Computed values

When MoWO6 [P21/m] (2 + 2 superlattice) is calculated with DFT-PBEsol, the average bond length from W to its 6 closest atoms is 1.928 angstrom and the average bond length from Mo to its 6 closest atoms is 1.922 angstrom.